Compound, Space group, Case, experimental value, Theory, Calculated band gap [eV]
Sr2Ca4SeTe5, "C2/m, no. 12", "uniaxial ε_[010] = +2%, ε⊥ = 0", -, r2SCAN, 2.01
A15 Cr3Ge, -, uniaxial strain ε = -1% along [111], "unstrained Cr3Ge (A15, Pm-3n): band gap = 0 eV (a metal, no gap)", r2SCAN, 0.00